beta-KBH4(100) surface, 11.6 Å thick layer by PBEsol -> calculated lowest direct band-gap energy E_dir 5.357 eV
monoclinic IrSiTe(001) surface (space group P21/c), 8.7 Å thick layer by WC (remark: doubtful: it includes the strain energy of another functional's geometry) -> surface formation energy 1.26 J m⁻²
tetragonal KNbO3 (space group P4mm), Eu-for-K substitution, dopant: Eu, 25% by PBEsol+SOC (remark: doubtful) -> net spin magnetization integrated over the cell 6.502 Bohr magnetons, highest spin magnetic moment among all atomic sites 6.431 Bohr magnetons, largest absolute orbital contribution to an atom's magnetic moment 0.516 Bohr magnetons
monoclinic Pd2PtAu7Ag (space group Cm) by PET-OMat-S (machine-learned potential) -> bulk modulus B 145 GPa
Y8Ge5Te (space group I-4), neutral Te interstitial, 28-atom cell by r2SCAN -> largest displacement of a host atom 3.216 Å
monoclinic InGaAl4As6 (space group Pm), neutral antisite Ga on the As sublattice (site 5 of 6), supercell of 24 atoms by AK13 (remark: doubtful) -> net spin magnetization integrated over the cell 2 Bohr magnetons
CrMn2Pt (space group P4/mmm), Cu substituting for Mn, 25% Cu by HISS (remark: doubtful: the cell isn't fully relaxed) -> density of states within about 0.4 eV of the Fermi energy 0.359 states/eV per atom, spin polarisation in the vicinity of the Fermi level -23.33 %, net spin magnetization integrated over the cell 22.69 Bohr magnetons, highest spin magnetic moment among all atomic sites 4.544 Bohr magnetons
MgTi2Pt2CuZn2 (space group P-4m2), neutral Pt vacancy (8-fold site), 32-atom cell by optB88-vdW -> density of states within about 0.4 eV of the Fermi energy 0.621 states/eV per atom